We ran DFT-HSE06 on MnVRh2 [P4/mmm] (3 + 3 superlattice) (remark: not the ground state) and found that its density of states within about 0.4 eV of the Fermi energy is 0.543 states/eV per atom, its spin polarization P close to the Fermi level is 15.06 % and its largest on-site spin moment is 4.186 μB.